DFT results

With GGA-PBEsol, we obtain for MnZn3SeTe3 [Amm2] (at 4 GPa) a net magnetic moment of 0.6 μB per atom.
With GGA-PBEsol, we obtain for orthorhombic WNbSi₂ [Immm] a density of 9.333 g/cm³, a mean distance to the nearest neighbour of 2.545 Å, a lattice constant a of 3.369 Å, a lattice constant b of 4.583 Å, a lattice constant c of 7.672 Å and a mean distance from the W site to its 12 nearest neighbours of 2.794 Å.